Computed values

Formula, Space group, Case, Functional, Result, experiment
wurtzite SZn, "P6₃mc, #186", under biaxial strain of +1.5% in the (10-10) plane, PBEsol, lowest optical phonon at the zone centre (negative if imaginary) 72.08 cm⁻¹; mean electronic relative permittivity 6.010; long-wavelength refractive index (mean over directions) 2.451, "unstrained SZn (phase not stated): refractive index 2.4 (approximate); unstrained SZn (zincblende, F-43m): electronic permittivity 5.35"
platinum cobalt germanide (PtCoGe₂), "Pmc2₁, #26", -, SevenNet-l3i5 (machine-learned potential), lowest optical phonon at the zone centre (negative if imaginary) 55.78 cm⁻¹, -
hafnium selenide (HfSe), "P-6m2, #187", cell parameters taken from HfS, SevenNet-0 (machine-learned potential), lowest optical phonon at the zone centre (negative if imaginary) 180.7 cm⁻¹, -
CsLaNi4As4, C2/m, -, MACE-MPA-0 (machine-learned potential), lowest optical phonon at the zone centre (negative if imaginary) 39.88 cm⁻¹, -
tin oxide (SnO), -, "freestanding sheet, under an in-plane biaxial strain of +4%", SevenNet-0 (machine-learned potential), lowest optical phonon at the zone centre (negative if imaginary) 93.98 cm⁻¹, -
cubic Li3Bi, Fm-3m, "+2.4% biaxial strain in the (001) plane, other dimensions held", PBE, lowest optical phonon at the zone centre (negative if imaginary) 138.6 cm⁻¹, -
SSeSn₂, "P3m1, #156", -, WC, lowest optical phonon at the zone centre (negative if imaginary) 47.39 cm⁻¹, -
InAlO3, R3c, -, r²SCAN, lowest optical phonon at the zone centre (negative if imaginary) 151.0 cm⁻¹, -
strontium gold zirconium selenide (SrAu₂ZrSe₄), "Imm2, #44", -, PET-OMAD-S (machine-learned potential), lowest optical phonon at the zone centre (negative if imaginary) -100.7 cm⁻¹, -
Ge₃O₁₂Pb₃W, "R3, #146", -, PET-OMat-S (machine-learned potential), lowest optical phonon at the zone centre (negative if imaginary) 54.14 cm⁻¹, -
L10 NiFe, P4/mmm, -1.6% uniaxial strain along [001], EAM (force field), lowest optical phonon at the zone centre (negative if imaginary) 207.9 cm⁻¹, -
intermetallic HfRe₂, "P6₃/mmc, #194", under biaxial strain of -0.75% in the (0001) plane, r²SCAN, lowest optical phonon at the zone centre (negative if imaginary) 75.24 cm⁻¹, -
δ′-LiAl3, Pm-3m, -, PBEsol, lowest optical phonon at the zone centre (negative if imaginary) 214.1 cm⁻¹, -
AlAsGa₂P₂, "P3m1, #156", -, GFN1-xTB (tight binding), lowest optical phonon at the zone centre (negative if imaginary) 53.93 cm⁻¹, -
InHF2, P4/mmm, +3% biaxial strain in the (001) plane, PBE, lowest optical phonon at the zone centre (negative if imaginary) 101.5 cm⁻¹; mean electronic relative permittivity 2.871, -
tungsten silicide (WSi), "P-6m2, #187", -, PET-OMat-S (machine-learned potential), lowest optical phonon at the zone centre (negative if imaginary) 319.6 cm⁻¹, -
magnesium beryllium phosphide (MgBe₂P₂), "P-3m1, #164", uniaxial [11-20] strain of -2.4%, PBE, lowest optical phonon at the zone centre (negative if imaginary) 159.5 cm⁻¹; mean electronic relative permittivity 9.641; long-wavelength refractive index (mean over directions) 3.105, -
osmium ruthenium arsenide (OsRuAs₄), "P2/m, #10", uniaxial [001] strain of -1.5%, PBE, lowest optical phonon at the zone centre (negative if imaginary) 128.5 cm⁻¹, -
lithium zinc cadmium phosphide (Li₂ZnCdP₂), "P-4m2, #115", uniaxial [100] strain of +2%, CHGNet 0.3.0 (machine-learned potential), lowest optical phonon at the zone centre (negative if imaginary) 60.05 cm⁻¹, -
magnesium zinc aluminum oxide (MgZnAl₄O₈), "F-43m, #216", -, PBE, lowest optical phonon at the zone centre (negative if imaginary) 197.8 cm⁻¹, -
intermetallic LiBaBi, "P-62m, #189", uniaxial [0001] strain of +2%, PBE, lowest optical phonon at the zone centre (negative if imaginary) 40.66 cm⁻¹, -
Ta4CrC5, R-3m, -, SevenNet-l3i5 (machine-learned potential), lowest optical phonon at the zone centre (negative if imaginary) 50.88 cm⁻¹, -
indium aluminum selenide (InAlSe₃), "P6₃/mmc, #194", -, PBEsol, lowest optical phonon at the zone centre (negative if imaginary) -86.43 cm⁻¹, -
gallium aluminum phosphide (GaAlP₂), "P3m1, #156", at 1.5 GPa, PW91, lowest optical phonon at the zone centre (negative if imaginary) 88.58 cm⁻¹, -